{"compound": "CrAs (chromium monoarsenide)", "space_group": "P63/mmc", "system": "(20-21) surface", "method": "DFT (r2SCAN)", "work function φ [eV]": 4.77}
{"compound": "Ca2Sn3GeP4", "space_group": "C2/m", "method": "DFT (r2SCAN)", "net magnetic moment μ [μ_B/atom]": 0.00}
{"compound": "Ti4Au6N3", "space_group": "R-3m", "method": "DFT (r2SCAN)", "elastic shear modulus [GPa]": 59, "tensile modulus [GPa]": 160}
{"compound": "LiZn3InS5", "space_group": "P1", "system": "(232) surface", "method": "r²SCAN+rVV10", "surface energy γ [J m-2]": 0.70}
{"compound": "LaNiIrGaGe", "space_group": "P4/nmm", "system": "(100) surface", "method": "DFT (r2SCAN)", "non-dissociative CH4 adsorption energy with the r2SCAN functional [eV]": -0.19}
{"compound": "HfAl4C4", "space_group": "R-3m", "method": "DFT (r2SCAN)", "ΔEf [eV atom⁻¹]": -0.39}
{"compound": "BeS", "space_group": "Cc", "method": "DFT (r2SCAN)", "V/N [Å³/atom]": 15.3}
{"compound": "NbSiP", "space_group": "C2/m", "method": "DFT (r2SCAN)", "V/N [Å³/atom]": 16.8}
{"compound": "W2Re", "space_group": "C2/m", "system": "(001) surface", "method": "DFT (r2SCAN)", "remark": "on (001), next to Re", "H2O dissociation barrier starting from the gas-phase molecule at the r2SCAN level [eV]": 0.05, "kinetic barrier to dissociation of surface-bound H2O with the r2SCAN meta-GGA [eV]": 0.64, "energy of the H2O dissociation transition state with the r2SCAN functional [eV]": 0.05, "r2SCAN dissociative adsorption energy of H2O (adjacent fragments) [eV]": -1.62}
{"compound": "Sr10As2Se7", "space_group": "Pnnm", "system": "neutral Se vacancy", "method": "DFT (r2SCAN)", "net magnetic moment of the vacancy supercell relative to the pristine supercell [Bohr magnetons]": 0.00}
{"compound": "CuP2O6 (cupric metaphosphate)", "space_group": "P2/c", "system": "(100) surface", "method": "the study of adsorption in HSE06+D4 (starting from r²SCAN+rVV10's structures)", "H2O adsorption energy (HSE06+D4) [eV]": -0.61}
{"compound": "Zn2SnSiN4", "space_group": "Pc", "method": "DFT (r2SCAN)", "V/N [Å³/atom]": 11.8}
{"compound": "SiSe2 (silicon(IV) selenide)", "space_group": "P-3m1", "method": "hybrid DFT (HSE06)", "computed bandgap [eV]": 1.06, "measured": "SiSe2 (phase not stated): band gap 2.4 eV"}
{"compound": "Zn2GeTe4", "space_group": "I-42m", "system": "(101) surface", "method": "r²SCAN+rVV10", "E_vac − E_VBM [eV]": 5.39}
{"compound": "Ni2ZnGa", "space_group": "P4/mmm", "method": "DFT (r2SCAN)", "elastic shear modulus [GPa]": 40, "tensile modulus [GPa]": 111}
{"compound": "Lu15MgTi7SbO40", "space_group": "P1", "method": "r²SCANh", "computed bandgap [eV]": 4.23}
{"compound": "TaMoN2", "space_group": "P-6m2", "method": "DFT (r2SCAN)", "K0 [GPa]": 360}
{"compound": "K3PtO4", "space_group": "Pnnm", "method": "DFT (r2SCAN)", "net magnetic moment μ [μ_B/atom]": 0.00}
{"compound": "LiPt2", "space_group": "P-3m1", "system": "(0001) surface, sites: 1", "method": "RPA, on RPBE's structures", "ΔE_H* (RPA) [eV]": -0.30, "ΔE_ads of OOH at the RPA level [eV]": 4.86, "E_ads(H) − E_ads(OOH) (RPA) [eV]": -5.16}
{"compound": "CuSi2P3", "space_group": "Imm2", "method": "DFT (r2SCAN)", "net magnetic moment μ [μ_B/atom]": 0.00}
{"compound": "Sc2C (discandium carbide)", "space_group": "P-3m1", "method": "DFT-PBEsol", "V/N [Å³/atom]": 17.6}
{"compound": "La2HfTe4Se", "space_group": "Pnma", "method": "r²SCAN+rVV10", "V/N [Å³/atom]": 29.3}
{"compound": "SrCaHf2O6", "space_group": "R-3", "method": "DFT (r2SCAN)", "net magnetic moment μ [μ_B/atom]": 0.00}
{"compound": "Na6WN4", "space_group": "P63mc", "method": "DFT (r2SCAN)", "ΔEf [eV atom⁻¹]": -0.45}